DFT results

Task: estimate the GGA-PBEsol result for Si-I.
Answer: Voigt–Reuss–Hill shear modulus 61.58 GPa, E_Hill 151.5 GPa, second-order elastic constant C11 156.3 GPa, second-order elastic constant C12 62.42 GPa, second-order elastic constant C44 73.82 GPa and maximum zone-centre vibrational frequency of the computational cell 508.1 cm-1
Experimentally, it has a shear modulus of 67 GPa (polycrystal, 298 K), a Young's modulus of 165 GPa, a C11 of 166 GPa (cubic, single crystal, 298 K), a C12 of 64 GPa (cubic, single crystal, 298 K) and a C44 of 79.6 GPa (cubic, single crystal, 298 K).